First-principles data

According to r2SCAN+rVV10, the reaction Ga(C2H5)3(g) → Ga(C2H5)2* + C2H5* (dissociative adsorption) at the two atoms of one dimer (bare As and bare As) on adsorbate-free c(4×4)β AlAs(001) (central member of a block of dimers, supercell area 1.28 nm²) (remark: other bonds change too) has a length of the new Ga-As bond in the product of 2.50 Å and a length of the new C-As bond in the product of 2.01 Å.